Calculated properties

crystal  space group  method  result
zinc tetrafluoroborate  C2/m, No. 12  r2SCAN+rVV10  shear modulus 10.7 GPa; Young's modulus of elasticity 27.5 GPa; Poisson ratio 0.28; calculated density 3.19 g/cm³; hydrostatic bulk modulus 15.8 GPa; elastic anisotropy index Aᵁ 4.1
SrCrN2  Cmce, No. 64  DFT-r2SCAN  calculated density 4.77 g/cm³